According to BEEF-vdW on rev-vdW-DF2 geometries, an ordered monolayer of the silanetriol C8H20O3Si (O-H* + R-Si(OH)3 → O-Si(OH)2R* + H2O, R = octyl) on Si(111), with one OH on each top Si atom (grafting density 3.91 molecules/nm², 2 per simulation cell) (remark: this kind of calculation missed its lab check; such changes were mostly too negative; the silanes aren't cross-linked) has a change in work function on coating (the step in the vacuum level, with no band bending) of 0.52 eV.
According to r²SCAN on HSE06 geometries, Na substituting for Mg next to N substituting for O in rock-salt magnesium oxide (charge +3, spin 1/2, about C1 symmetry, nucleus: Na with 5 O at 2.13 to 2.27 Å and 1 N at 2.31 Å, part of the defect, 2.31 Å from the atom with the most spin) has a quadrupole coupling eQVzz/h of ²³Na of 3.58 MHz and a net spin on the atom (in its Voronoi cell) of 0.000 electrons.